We ran PBE0-D3(BJ)//ωB97X-D3(BJ) on the gas-phase formation of Al(CH₃O)(CH₃)Cl and CH₄ from Al(CH₃)₂Cl and CH₃OH by protonolysis (remark: the same calculation in ωB97M-V missed its lab check on activation energies) and found that its ΔH‡ (298 K, singlet path, vs. separated reactants) is -30.6 kJ/mol. When the gas-phase reaction SbH2(NMe2) → SbH3 + MeN=CH2 is calculated with PBE0-D3(BJ) (remark: not checked against measurements), the single-step enthalpy barrier at 298 K is 278.1 kJ/mol and the entropy of activation at 298 K and 1 bar (one step) is -3 J/(mol K). We ran PBE0-D3(BJ) on the gas-phase reaction Ru(Me-amd)2 + H2O → Ru(OH)(Me-amd) + HMe-amd (Me-amd: N,N'-dimethylacetamidinato) (remark: not checked against measurements; the saddle lies below the separated products; the barrier from the reactants' complex may be much higher) and found that its apparent enthalpy barrier of the single step at 298 K, relative to infinitely separated reactants is 15.4 kJ/mol and its ΔS‡ (298 K, 1 bar), one step, relative to separated reactants is -157 J/(mol K). We ran ωB97M-V//ωB97X-D3(BJ) on the gas-phase oxygen transfer MoO2Br2 + CO → MoOBr2 + CO2 (remark: this method missed its lab check on activation energies) and found that its ΔH‡ (298 K, singlet path, vs. separated reactants) is 129.5 kJ/mol. When the gas-phase reaction Sc(Me-amd)3 → Sc(CH3NC(CH3)NCH2)(Me-amd) + HMe-amd (HMe-amd: N,N'-dimethylacetamidine, Me-amd: N,N'-dimethylacetamidinate) is calculated with ωB97M-V//PBE0-D3(BJ) (remark: this method missed its lab check on main-group barriers; the saddle lies below the separated products; a bond opens before this saddle, over an unknown barrier), the single-step activation enthalpy at 298 K is 212.3 kJ/mol. When the gas-phase reaction CoCl2(tmeda) + H2 → CoHCl(tmeda) + HCl (tmeda: tetramethylethylenediamine) is calculated with ωB97M(2)//ωB97M-V (remark: not checked against measurements; the saddle lies below the separated products; oxidative addition wasn't searched), the apparent enthalpy barrier of the single step at 298 K, relative to infinitely separated reactants is 123.9 kJ/mol. We ran rev-vdW-DF2//PBE0-D3(BJ) on the gas-phase reaction cyclo[C(CH2CH3)(SiH3)CHCHCHCH] → cyclo[CH(CH2CH3)CHCHCHCH] + SiH2 (remark: the same calculation in ωB97M-V missed its lab check on main-group barriers; the saddle lies below the separated products) and found that its single-step activation enthalpy at 298 K is 239.7 kJ/mol. When the gas-phase reaction GaMe2(NHMe) → GaHMe2 + HN=CH2 is calculated with PBE0-D3(BJ) (remark: not checked against measurements; the saddle lies below the separated products), the single-step enthalpy barrier at 298 K is 159.9 kJ/mol and the entropy of activation at 298 K and 1 bar (one step) is -15 J/(mol K). When the silyl-transfer reaction SiBr₄ + SiH₄ → SiH₃SiBr₃ + HBr in the gas phase is calculated with r²SCAN-D4//ωB97X-D3(BJ) (remark: not checked against measurements), the ΔH‡ (298 K, singlet path, vs. separated reactants) is 226.2 kJ/mol. We ran CCSD(T)//PBE0-D3(BJ) on the gas-phase reaction Bi(NMe2)3 → BiH(NMe2)2 + MeN=CH2 (remark: not checked against measurements) and found that its single-step enthalpy barrier at 298 K is 202.5 kJ/mol. When the gas-phase reaction SbEt3 + H2O → SbEt2(OH) + C2H6 is calculated with ωB97M-V//PBE0-D3(BJ) (remark: not checked against measurements; the barrier from the reactants' complex may be much higher), the apparent enthalpy barrier of the single step at 298 K, relative to infinitely separated reactants is 184.2 kJ/mol, the single-step activation free energy from separated reactants at 298 K and 1 bar is 227 kJ/mol, the single-step activation free energy from separated reactants at 500 K and 1 bar is 257 kJ/mol and the single-step activation free energy from separated reactants at 700 K and 1 bar is 286 kJ/mol. We ran ωB97M(2)//PBE0-D3(BJ) on the gas-phase reaction Ge(nPr)Cl3 → GeHCl3 + propene (remark: not checked against measurements) and found that its single-step enthalpy barrier at 298 K is 336.3 kJ/mol.